DFT results

With HSE, we obtain for an oxygen interstitial neighboring a sulfur dopant on an oxygen site in m-HfO₂ (remark: S_O–O_i(+6) has rearranged away from the named sites; S_O–O_i(+6) may not be converged) a total magnetic moment in charge state +6 of 0 Bohr magnetons.